Mo2Se6W in No. 156
functional: r²SCAN+rVV10
mean atomic volume: 21.3 Å3/atom

Pt2SiTm in No. 62
functional: r²SCAN
superconducting gap Δ neglecting 4f magnetic moments: 0.043 meV
London penetration depth λL without 4f magnetic moments: 78 nm
coherence length ξ neglecting 4f moments: 1400 nm
γ (with electron-phonon mass enhancement): 4.7 mJ/(K² mol of formula units)
total density of states at EF (spin up + spin down): 0.35 per eV per atom
Drude plasma frequency: 3.0 eV